Computed values

Task: estimate the DFT-PBEsol result for SiC (space group P3m1, #156) (+2% uniaxial strain along [1-100], other dimensions held).
Answer: hole effective mass mh* harmonically averaged over directions 0.551 mₑ, median of the energy distribution of optical transitions 7.057 eV, strain energy 6.247 meV per atom and uniaxial stress (+ tensile, − compressive) 9.618 GPa
Measurements on unstrained SiC (4H, P63mc) find a hole mass of 1 m_e (density-of-states).

Q: What does r2SCAN+D3(BJ) give for C17H22O5S (space group P1, #1) (at 1.5 GPa) (remark: doubtful: the cell isn't fully relaxed)?
A: The hole effective mass mh* harmonically averaged over directions is 4.752 mₑ.

Q: What does r2SCAN+D3(BJ) give for SnMg2GeS6 (space group R3, #146)?
A: The hole effective mass mh* harmonically averaged over directions is 0.764 mₑ.

Task: estimate the DFT-PBEsol result for NaCaLuH6 (space group P-6) (+1.6% biaxial strain in the (11-20) plane) (remark: doubtful).
Answer: hole effective mass mh* harmonically averaged over directions 1.195 mₑ

Task: estimate the r2SCAN+rVV10 result for C3H3IO2 (space group Cmce, #64) (at 0.5 GPa) (remark: doubtful).
Answer: hole effective mass mh* harmonically averaged over directions 2.735 mₑ

Q: What does rev-vdW-DF2 give for Bi2Si3O9 (space group P63/m, #176)?
A: The hole effective mass mh* harmonically averaged over directions is 2.001 mₑ.

Q: What does rVV10 give for C14H24Pb2 (space group C2/m) (remark: doubtful)?
A: The hole effective mass mh* harmonically averaged over directions is 3.314 mₑ.

Task: estimate the r2SCAN+D3(BJ)+SOC result for HgCu2SiSeS2Te (space group Cm, #8) (+3% uniaxial strain along [001]) (remark: doubtful).
Answer: hole effective mass mh* harmonically averaged over directions 0.798 mₑ

Q: What does DFT (r2SCAN) give for TiMnO4 (space group P21/c) (-1% biaxial strain in the (001) plane)?
A: The hole effective mass mh* harmonically averaged over directions is 1.900 mₑ, the maximum site-projected spin moment is 2.736 μ_B, the strain energy is 2.926 meV per atom and the avg. in-plane stress (+ = tension) is -4.435 GPa.

Task: estimate the hybrid DFT (HSE06) result for C12O12Ru4S4 (space group I-43m, #217) (at 1.5 GPa) (remark: doubtful).
Answer: hole effective mass mh* harmonically averaged over directions 5.735 mₑ

Task: estimate the HSE06+D3(BJ) result for C8H10P2 (space group P21/c) (at 1 GPa) (remark: doubtful).
Answer: hole effective mass mh* harmonically averaged over directions 2.768 mₑ

Task: estimate the vdW-DF result for YGaI2Cl2 (space group P-1) (-1% biaxial strain in the (001) plane).
Answer: hole effective mass mh* harmonically averaged over directions 0.747 mₑ

Q: What does r2SCAN+D3(BJ) give for CdMoSr2O6 (space group Fm-3m, #225) (on the lattice of Sr2UCdO6) (remark: doubtful)?
A: The hole effective mass mh* harmonically averaged over directions is 1.744 mₑ.

Q: What does TASK give for PtBr2I2 (space group Cmmm, #65)?
A: The hole effective mass mh* harmonically averaged over directions is 1.016 mₑ.

Task: estimate the rev-vdW-DF2 result for PtZr3S6Se2 (space group P3m1, #156) (remark: doubtful: the gap is so narrow that the bands may be inverted).
Answer: hole effective mass mh* harmonically averaged over directions 2.077 mₑ

Task: estimate the DFT (r2SCAN) result for ZnSb2O6 (space group C2/m) (at 10 GPa) (remark: doubtful).
Answer: hole effective mass mh* harmonically averaged over directions 1.264 mₑ